{"compound": "AgTaSeS2", "space_group": "Cmcm", "method": "MS-PBEl", "remark": "doubtful: it includes the strain energy of another functional's geometry", "energy of mixing from AgTaS3 and AgTaSe3 in the Cmcm structure [meV/atom]": 10.09}